Calculated properties

When tetragonal Co₂PtAl₃ (P4/mmm) is calculated with SevenNet-l3i5 (machine-learned potential) (remark: without LO-TO splitting), the maximum zone-center phonon frequency (no LO-TO splitting) is 364 cm^-1.

We ran MACE-MPA-0 (machine-learned potential) on trigonal Cs₂NaVI₆ (P3̄m1) (remark: without LO-TO splitting) and found that its maximum zone-center phonon frequency (no LO-TO splitting) is 186 cm^-1.

When monoclinic Rh₂Pt₂Cu₃ (C2/m) is calculated with PBEsol (remark: without LO-TO splitting), the maximum zone-center phonon frequency (no LO-TO splitting) is 243 cm^-1.

When trigonal Fe₅Pb (P3̄m1) is calculated with PET-OMat-S (machine-learned potential) (remark: without LO-TO splitting), the maximum zone-center phonon frequency (no LO-TO splitting) is 244 cm^-1.

When LaPdPtGe2 (I-4m2) is calculated with HSE06 (remark: without LO-TO splitting), the maximum zone-center phonon frequency (no LO-TO splitting) is 229 cm^-1.

When rhombohedral Ti₃S₅Se (R3) is calculated with GFN1-xTB (tight binding) (remark: doubtful: it relaxed to a cell whose proportions differ from the given one's by over 8%; without LO-TO splitting), the maximum zone-center phonon frequency (no LO-TO splitting) is 315 cm^-1.

When orthorhombic Ti₂SiGeO₈ (Pmma) is calculated with rigid-ion Morse (force field) (remark: without LO-TO splitting), the maximum zone-center phonon frequency (no LO-TO splitting) is 947 cm^-1.

When rhombohedral Zn₂SbTi₃O₈ (R3̄m) is calculated with PBEsol (remark: without LO-TO splitting), the maximum zone-center phonon frequency (no LO-TO splitting) is 604 cm^-1.